compound & space group & case & functional & remark & ΔE_sub [eV] \\
\hline
HfZrIr6 & P4/mmm & Ti substituting for Zr, 1 in 4 & OFR2 & doubtful: it includes the strain energy of another functional's geometry & 0.2 \\